Computed values

CHCHCHCH_ads on molybdenum (110) was studied in optB88-vdW//rev-vdW-DF2 (remark: the same calculation in rev-vdW-DF2 missed its lab check), where its formation energy (against CH4(g) and H2(g)) equals 2.37 eV.